Simulation summary

Q: What does r2SCAN+U ΔSCF, scaled to measurement give for LiSrAlF6 (space group P-31c)?
A: The estimated lowest Eu²⁺ 4f→5d absorption energy is 3.39 eV.